When intermetallic HfPt<sub>2</sub>Zn (space group P4/mmm, no. 123) is calculated with LDA (remark: doubtful), the mean carrier speed at the Fermi energy is 4.430 10⁵ m/s.
We ran GGA-PBEsol on intermetallic TaRu<sub>5</sub>Al<sub>4</sub> (space group P4/mmm, no. 123) and found that its B<sub>0</sub> is 228 GPa.
When MgSiPSb (space group Cc, no. 9) is calculated with DD-r2SCANH, the theoretical bandgap energy is 1.62 eV.
We ran PBEsol+D3(BJ) on CuAgSi<sub>2</sub>N<sub>2</sub>O<sub>2</sub> (space group Pm, no. 6) and found that its electron effective mass is 0.37 mₑ.